{"formula": "BaPt2As2", "sg": "I4/mmm", "case": "(100) surface, 6.7 Å film", "xc": "DFT (r2SCAN)", "remark": "doubtful", "density of states within about 0.2 eV of the Fermi level [states/eV per atom]": 0.478}
{"formula": "trigonal NaCaYF6 (sodium calcium yttrium fluoride)", "sg": "P3", "case": "neutral F vacancy (next to 1 Ca, 8 F, 1 Na and 2 Y), 27-atom cell", "xc": "DFT-PBEsol", "net spin moment of the cell [μB]": 1, "largest spin moment on one atom [μB]": 0.058}
{"formula": "LaGe2NbO8", "sg": "I-4", "case": "neutral Ge vacancy (site 2 of 2), 60-atom cell", "xc": "DFT (r2SCAN)", "calculated widest gap near the Fermi level [eV]": 1.172, "calculated gap between filled and empty levels [eV]": 1.025}
{"formula": "orthorhombic Y4AsSe3", "sg": "Cmmm", "case": "neutral Se vacancy (site 2 of 2), 32-atom cell", "xc": "r2SCAN+SOC", "density of states within about 0.4 eV of the Fermi level [states/eV per atom]": 0.435}
{"formula": "Fe4Al3", "case": "(001) film, about 10 Å thick ({100} on the underlying cubic axes), with In for the outermost Al", "xc": "hybrid DFT (HSE06)", "calculated band gap [eV]": 0.00}
{"formula": "hexagonal Cu-In-Ga compound Cu6InGa", "sg": "P-6m2", "xc": "DFT (r2SCAN)", "density of states within about 0.4 eV of the Fermi level [states/eV per atom]": 0.288}
{"formula": "trigonal TiSnS4 (titanium tin sulfide)", "sg": "P-3m1", "xc": "r2SCAN+D3(BJ)", "calculated widest gap near the Fermi level [eV]": 0.560, "calculated gap between filled and empty levels [eV]": 0.560}
{"formula": "orthorhombic Ga2AlPAs2", "sg": "Imm2", "case": "under -1% of biaxial strain in the (010) plane ({100} on the underlying tetragonal axes)", "xc": "DFT-PBEsol", "lattice constant a [Å]": 3.921, "lattice constant b [Å]": 3.985, "lattice constant c [Å]": 16.57}
{"formula": "orthorhombic BaZnCl4 (barium zinc chloride)", "sg": "Pbcn", "case": "(001) slab, 10.2 Å film", "xc": "HSE12", "remark": "doubtful: it includes the strain energy of another functional's geometry", "surface energy [J/m²]": 0.16}
{"formula": "Lu2Si2O7", "sg": "C2/m", "case": "Sn substituting for Lu, 1 in 6", "xc": "DFT-PBEsol", "substitution energy [eV]": 6.64}
{"formula": "monoclinic BaAgBiSe3 (barium silver bismuth selenide)", "sg": "P2_1/m", "xc": "DFT (r2SCAN)", "lattice constant a [Å]": 8.824, "lattice constant b [Å]": 4.323, "lattice constant c [Å]": 9.528}
{"formula": "monoclinic Cd3Zn3S4Te2", "sg": "Cm", "case": "neutral Cd vacancy (site 3 of 3), 36-atom cell, from the pure elements", "xc": "SevenNet-l3i5+D3(BJ) (machine-learned potential)", "formation energy [eV]": 2.27}